crystal; space group; functional; remark; hole mass (harmonic mean over directions) [m_e]
ScIn4N5; I4/m; TASK; -; 0.540
lutetium scandium oxide (LuScO4); Cm; DFT-r2SCAN; doubtful; 2.075
BaCaAuP; F-43m; PBEsol+D3; -; 0.264
ordered Rb0.5Na0.5LiSe; P4mm; DFT (LDA); -; 0.870